Calculated properties

| crystal | system | method | remark | Ti 2p3/2 BE (vs. EF, one-point calibration to experiment) [eV] |
|---|---|---|---|---|
| clean TiN(100) slab | surface Ti atom (bonded to 5 N, and to Cl of the adsorbate; 0.1 Å above the adsorbate-free surface's top heavy atom) beside the adsorbed product of the step HfCl4 → HfCl3* + Cl*, surface coverage 0.86 nm⁻² | PBEsol ΔSCF on r²SCAN+rVV10 geometries | its lab check passed, but had no case like this; the program warned about the relaxation's electronic state; its calibration, in a metal, may not carry over; the product may have lower forms | 455.19 |
| bare C54-TiSi2(001) | surface Ti atom (bonded to H and 7 Si, and to Si of the adsorbate; level with the adsorbate-free surface's top heavy atom) beside reacted Si2H6 (split into 2 × SiH3 (on Si and Ti)), coverage 0.64 per nm² | r²SCAN ΔSCF on r²SCAN+rVV10 geometries | its lab check passed, but had no case like this; the thin slab distorts; the surface is metastable, as it has a lower form; its calibration, in a metal, may not carry over; other products may be lower | 453.92 |